Calculated properties

Formula, Space group, Case, Theory, Remark, Result
monoclinic indium gallium zinc oxide (InGaZnO₄), "P2/m, No. 10", "Au_Ga defect, ordered cation sublattice, most stable configuration taken separately for each charge state", DD-r2SCAN, the supercell may bias an open shell's anisotropy; not checked against measurements, "P_min (q = +1, E_F at VBM), lowest principal value of the elastic dipole tensor P_ij (P > 0 for expansion) 6.7 eV; intermediate principal value of the elastic dipole tensor (positive = expansive) for charge state +1, Fermi level at the VBM 12.2 eV; largest eigenvalue of the defect force-dipole tensor at charge +1, with the Fermi level at the valence band edge (positive when the defect expands the lattice) 14.5 eV"
fcc gold, -, "Zr_Au-v_Au associate, in the lowest-energy configuration along its migration path", r²SCAN, the same calculation in PBEsol missed its lab check, lowest principal value of the force dipole tensor (positive when it dilates the crystal) -4.1 eV; intermediate eigenvalue of the elastic dipole tensor (positive for lattice expansion) -3.8 eV; maximum eigenvalue of the elastic dipole tensor P_ij (positive = expansive) -3.8 eV
α-aluminium oxide, "R-3c, No. 167", "v_O-Hᵢ associate, most stable configuration of each charge state", DD-r2SCAN, not checked against measurements, "P_min (q = -3, E_F at VBM), lowest principal value of the elastic dipole tensor P_ij (P > 0 for expansion) 6.8 eV; intermediate principal value of the elastic dipole tensor (positive = expansive) for charge state -3, Fermi level at the VBM 22.9 eV; largest eigenvalue of the defect force-dipole tensor at charge -3, with the Fermi level at the valence band edge (positive when the defect expands the lattice) 52.5 eV"
monoclinic hafnium dioxide, -, "Ti_Hf-Hᵢ associate, most stable configuration of each charge state", DD-r2SCAN, the pair may not be bound; the supercell may bias an open shell's anisotropy; not checked against measurements, "P_min (q = -2, E_F at VBM), lowest principal value of the elastic dipole tensor P_ij (P > 0 for expansion) -4.4 eV; intermediate principal value of the elastic dipole tensor (positive = expansive) for charge state -2, Fermi level at the VBM 1.5 eV; largest eigenvalue of the defect force-dipole tensor at charge -2, with the Fermi level at the valence band edge (positive when the defect expands the lattice) 11.0 eV"